First-principles data

| crystal | symmetry | case | functional | result | experimental value |
|---|---|---|---|---|---|
| Heusler Co₂MnGa | - | - | hybrid DFT (HSE06) | density of states within about 0.4 eV of the Fermi level 0.592 states/eV per atom; spin polarisation near the Fermi level -50.94 %; largest spin moment on one atom 3.598 μB | ordered moment = 3 μB (L21, for Mn) |
| monoclinic Pb₃Zr₂TiO₉ | Cm | Bi substitutional on Pb (7-fold site), sublattice concentration 1/9 | hybrid DFT (HSE06) | calculated widest gap near the Fermi level 2.936 eV; calculated gap between filled and empty levels 0.573 eV; net spin moment of the cell 1 μB; largest spin moment on one atom 0.767 μB | - |